trigonal In₅Ga₃Te₄Se₄ in P3m1 (under 4 GPa) was studied in B1WC, where its calculated band gap E_g equals 0.71 eV.

ZrAgZn2 in Fm-3m was studied in r²SCAN, where its calculated band gap E_g equals 0.00 eV.

Within DD-r2SCANH, orthorhombic MgHgZnTe₃ in Imm2 is found to have a calculated band gap E_g of 1.61 eV.

Within PBEsol, Ti5Co4Ag in P4/mmm (+1.5% uniaxial strain along [110]) is found to have a calculated band gap E_g of 0.00 eV.

trigonal strontium astatide (SrAt₂) in P3̄m1 (using the CaAt₂ cell parameters) was studied in mBJ+SOC, where its calculated band gap E_g equals 3.07 eV.

Within evGW0@r2SCAN, Ag2MoTe4 in I-42m is found to have a calculated band gap E_g of 0.89 eV.

Within HSE06, RuZn4Cd2 in I4/mmm is found to have a calculated band gap E_g of 0.00 eV.

Within HSE06, hexagonal LaZnGe in P6₃/mmc (using the CaZnGe cell parameters) is found to have a calculated band gap E_g of 0.00 eV.

filled skutterudite CeRu₄Sb₁₂ was studied in rev-vdW-DF2 (remark: doubtful: the gap is so narrow that the bands may be crossed or inverted), where its calculated band gap E_g equals 0.12 eV. In the lab, it shows an optical gap of 0.05 eV (filled skutterudite, zero gap from resistivity, optical).

Within LDA, monoclinic Ca₂NiGe₂ in C2/m is found to have a calculated band gap E_g of 0.00 eV.

Within HSE06, tetragonal CaReSb₂ in P4/nmm is found to have a calculated band gap E_g of 0.00 eV.

orthorhombic BaNiPb₂ in Cmcm was studied in PBEsol, where its calculated band gap E_g equals 0.00 eV.